Simulation summary

Calculations on D022 VPd3 in No. 139 with r2SCAN + spin-orbit coupling yield a μ_orb of V (spins ∥ [1 −1 0]) of 0.016 Bohr magnetons and an orbital moment per V atom (M ∥ c) of 0.009 Bohr magnetons.
With r2SCAN with HSE06 band edges, we obtain for Nb_W in barium tungstate in No. 14 (4e position (0.01, 0.16, 0.42), grown under conditions most conducive to this defect) a formation energy at the VBM for charge state 0 of 1.69 eV and a formation energy at the VBM for charge state -1 of 2.99 eV.
With r2SCAN, we obtain for LaIr6Ge3Si in No. 187 a main component Vzz of the EFG tensor at Si of 0.97 ×10²¹ V/m².
Calculations on Ra3Yb2O5Te in No. 123 with r2SCAN yield a ΔEf of -2.9 eV atom⁻¹.
With r2SCAN+rVV10, we obtain for CaSn3Se4 in Cmmm an asymmetry parameter η of the Ca EFG tensor of 0.07.
Calculations on LaPdAuSn in No. 187 with r2SCAN yield a main component Vzz of the EFG tensor at Au of -7.85 ×10²¹ V/m² and an asymmetry parameter η of the Au EFG tensor of 0.00.
With r2SCAN+rVV10, we obtain for GeSe on SnSe2 (remark: unreliable, as it has next to no gap) an interface dipole potential step of -0.564 eV.
With r2SCAN, we obtain for Co-Zr-B-Mo glass (20 at.% Zr, 13 at.% B and 5 at.% Mo, balance Co) (remark: a learned potential made the glass; the density missed its lab check) a mean coordination by solid-angle shells of 11.920 and a mean bond length by solid-angle shells of 2.599 Å.